First-principles data

compound & system & functional & remark & result \\
\hline
TiN (100), bare & reaction [C6H6N]* + WCl5 → Cl* + [C6H6N]WCl4 at a full inhibitor layer of aniline (bound by aniline → C6H6N* + ½ H2; 4.5 per nm²), simulation cell cross-section 1.78 nm² & rev-vdW-DF2//r2SCAN+rVV10 & not checked against measurements; the separated products may be too high & reaction energy including product desorption, relative to the separated reactants -0.47 eV \\
amorphous SiO2 with 4.1 OH per 100 Å² of surface & reaction OH* + imidazole → N2C3H3* + H2O, simulation cell cross-section 1.45 nm² & ωB97M-V//r2SCAN+rVV10 & not checked against measurements; one patch of a glass that a learned potential made; the reference surface relaxed to a lower form; the slab has a lower form & reaction energy before product desorption, relative to the separated reactants 0.41 eV; reaction energy including product desorption, relative to the separated reactants 0.73 eV; overall energy change from isolated reactants to isolated products (with annealing of the surface) 0.49 eV; energy required to desorb the gaseous product 0.32 eV \\
the reaction CH2CH(CH2)O* + O* → CH2CH(CH)O* + OH* on Mo(321) & - & RPBE//rev-vdW-DF2 & not checked against measurements & ΔE of reaction with adsorbates at infinite separation 0.80 eV \\
trigonally bonded (sp²) a-BN & reaction B-N + HF → B-F + H-N of one molecule with one B-N bond, local geometry of one bond selected for a low transition state: length 1.46 Å, B–N–B angles involving it 95° and 139°, 3 N nearest neighbours at the attacked B, 3 B at the leaving N & rev-vdW-DF2 on r2SCAN+rVV10 geometries & the same calculation in r2SCAN+rVV10 missed its lab check on reaction energies; the glass is a bond-switching model; other bonds change too & ΔE_rxn (vs. free molecule + empty glass, negative = favourable) -2.08 eV \\
bare ruthenium(0001) & reaction Hf(NO3)4 → Hf(NO3)4* (between the inhibitors) at a full inhibitor layer of (dimethylamino)trimethylsilane (bound by SiMe3(NMe2) → SiC5H14N* + ½ H2; 1.9 per nm²), simulation cell cross-section 1.57 nm² & r2SCAN+rVV10 & not checked against measurements; other bonds change too; the inhibitors move aside, over an unknown barrier & reaction energy before product desorption, relative to the separated reactants -5.29 eV \\
reaction Rh(Me-amd)* + O* → Rh(CH3NC(CH3)NCH2)* + OH* on Rh(111) & Me-amd: N,N'-dimethylacetamidinate & rev-vdW-DF2 & this method puts whole depositions too far uphill & ΔE of reaction with adsorbates at infinite separation -0.08 eV \\
SiI2OCH(CH2N(CH3)2)(CH3)* dissociation to SiI2* + dmap* over NiSi(111) (Ni/Si termination) & dmap: 1-dimethylamino-2-propoxide & rev-vdW-DF2 & not checked against measurements; the surface itself rearranges; a bond is so stretched that an adsorbate may be little more than its pieces & ΔE of reaction with adsorbates at infinite separation -0.44 eV \\
glassy HfO2 & reaction Hf-O + CH3OH → Hf-OCH3 + H-O of one molecule with one Hf-O bond, one Hf–O bond (2.4 Å, chosen for a low saddle-point energy), Hf under attack 6-fold coordinated by O, leaving O 4-fold by Hf at 88°, 122° and 132° to the bond & PBE0-D3(BJ) on r2SCAN+rVV10 geometries & the same calculation in r2SCAN+rVV10 missed its lab check on reaction energies; a learned potential made the glass; other bonds change too; the search is unsure in glasses with a metal; the attacked bond doesn't fully break & ΔE_rxn (vs. free molecule + empty glass, negative = favourable) 0.48 eV \\
the reaction PF* → F* + P* on Ir(111) & - & RPBE//rev-vdW-DF2 & not checked against measurements & ΔE of reaction with adsorbates at infinite separation 0.64 eV \\
bare copper(111) & reaction [C5H9O2]* + Ru(tmm)(CO)3 → [C5H9O2]Ru(tmm)(CO)2* + CO (Ru(tmm)(CO)3 = tricarbonyl(trimethylenemethane)ruthenium) at a full inhibitor layer of pivalic acid (bound by tBuCOOH → C5H9O2* + ½ H2; 3.4 per nm²), simulation cell cross-section 1.48 nm² & optB88-vdW//r2SCAN+rVV10 & not checked against measurements & reaction energy before product desorption, relative to the separated reactants 1.09 eV; reaction energy including product desorption, relative to the separated reactants 2.00 eV \\
the reaction MoOI4* → MoOI3* + I* on Si-terminated hexagonal MoSi2(10-11) & - & r2SCAN+rVV10//rev-vdW-DF2 & this method puts whole depositions too far uphill; the surface itself rearranges & ΔE of reaction with adsorbates at infinite separation -1.12 eV \\
Si0.5Ge0.5(100)-(2×1) with its dimer atoms each bearing one F & etch step (*Ge)2(*SiF)GeF → the surface without it + GeF2(g) (GeF2 leaving, with its neighbour's F), 1.22 nm^2 surface supercell & HSE06-D3(BJ)//r2SCAN+rVV10 & r2SCAN+rVV10 missed its lab check on desorption; for the first to leave a perfect terrace; one random arrangement of the alloy & net reaction energy after product desorption 4.62 eV; ΔE_des of the gaseous product 0.83 eV \\
H atom transfer from adsorbed CH3NH2 to the Al-terminated RuAl(100) surface, leaving CH2NH2* & - & rev-vdW-DF2 & not checked against measurements; the program warned about an electronic state & ΔE of reaction with adsorbates at infinite separation 0.03 eV \\
W(CH3)3* → W(CH3)2* + CH3* on Si-terminated tetragonal WSi2(112) & - & optB88-vdW//rev-vdW-DF2 & this method puts whole depositions too far uphill & ΔE of reaction with adsorbates at infinite separation -1.83 eV \\
the reaction CH2NH2* → CH2* + NH2* on Si-terminated Mo3Si(110) & - & rev-vdW-DF2 & not checked against measurements & ΔE of reaction with adsorbates at infinite separation -0.23 eV \\
surface decomposition of SiHI2* to SiI2* + H* on the Si termination of TiSi2(111) in the C54 phase & - & r2SCAN+rVV10//rev-vdW-DF2 & not checked against measurements & ΔE of reaction with adsorbates at infinite separation -0.11 eV \\
bond scission of adsorbed CH2C(CH2)N that gives CH2CN* and CH2* on the Si-terminated (111) surface of CoSi2 & - & optB88-vdW//rev-vdW-DF2 & not checked against measurements & ΔE of reaction with adsorbates at infinite separation 0.93 eV \\
H-covered Si0.75Ge0.25(001)-2×1, strained to the lattice of Si (−1.0%) & reaction H(g) + H* → H2(g) (abstraction by a radical) at a surface Si atom, 2.36 nm² cell & r2SCAN+rVV10 & not checked against measurements; one random arrangement of the alloy & E_rxn (separated products vs. separated reactants) -1.16 eV; reaction energy from separated reactants to adsorbed products, before desorption -1.18 eV; energy of desorption of the gaseous product 0.02 eV \\
H atom transfer from adsorbed CH3O to the Si-terminated NiSi2(111) surface, leaving HCHO* & - & r2SCAN+rVV10//rev-vdW-DF2 & not checked against measurements & ΔE of reaction with adsorbates at infinite separation 0.74 eV \\
TiC (100), bare & reaction H2 → H* + H*, simulation cell cross-section 1.21 nm² & rev-vdW-DF2//r2SCAN+rVV10 & not checked against measurements & E(adsorbed products) − E(separated reactants), with the surface annealed -0.80 eV \\
otherwise H-covered (0001) surface of 4H-SiC & reaction SiHCl(g) → SiHCl* (addition to dangling bonds; one Si atom bonds to the bare site) at a bare Si atom, co-adsorbed H on an adjacent Si, slab supercell with 0.98 nm² surface area per side & r2SCAN+rVV10 & not checked against measurements & energy of the product relative to the separated reactants -2.29 eV \\
the reaction CH3CH2CH2* → CH3CH2CH* + H* on Sc/Si-terminated ScSi(010) (axes c < a < b) & - & RPBE//rev-vdW-DF2 & not checked against measurements; the program warned about an electronic state & ΔE of reaction with adsorbates at infinite separation 1.02 eV \\
the reaction CH3C(CH3)NC(CH3)N* → CH3C(CH3)N* + CH3CN* on Co/Si-terminated CoSi(100) & - & r2SCAN+rVV10//rev-vdW-DF2 & not checked against measurements; the energy of spin polarization is rev-vdW-DF2's; the slab's lower magnetic state isn't used & ΔE of reaction with adsorbates at infinite separation -0.47 eV \\
Si(100)-(2×1):F with one F on each dimer atom & etch step (*Si)SiF3 → *SiF + SiF2(g) (SiF2 leaving; once the site has reacted with 2 F2), 1.18 nm^2 surface supercell & rev-vdW-DF2//r2SCAN+rVV10 & not checked against measurements & ΔE_rxn (to adsorbed products) 1.78 eV \\
a-SiBCN (8 at.% H, Si28B24N54C8H10 supercell) & reaction Si-C + H2 → Si-H + H-C of one molecule with one Si-C bond, minimum from a search over such bonds & PBE0-D3(BJ) on r2SCAN+rVV10 geometries & the same calculation in r2SCAN+rVV10 missed its lab check on reaction energies; the glass is a bond-switching model; this glass's gap and easiest reactions may be those of defects; the attacked bond doesn't fully break & ΔE_rxn (vs. free molecule + empty glass, negative = favourable) -2.18 eV \\
reaction W(N(CH3)2)* + O* → W(CH3NCH2)* + OH* on W(110) & - & r2SCAN+rVV10//rev-vdW-DF2 & this method puts whole depositions too far uphill & ΔE of reaction with adsorbates at infinite separation 0.44 eV \\
amorphous WO3 with 4.1 OH per nm² (a model of tungsten's native oxide) & reaction MoO2Br2 → MoO2Br* + Br*, 1.46 nm² cell & optB88-vdW//r2SCAN+rVV10 & not checked against measurements; a structure isn't fully relaxed; one patch of a glass that a learned potential made & reaction energy before product desorption, relative to the separated reactants -0.61 eV \\
the reaction Al(CH3)3Cl* + Ti(CH3)Cl2* → Ti(CH3)2Cl2* + Al(CH3)2Cl* on Al-terminated γ-TiAl(110) & - & RPBE//rev-vdW-DF2 & this method puts whole depositions too far uphill; may include the slab's own magnetism & ΔE of reaction with adsorbates at infinite separation -0.44 eV \\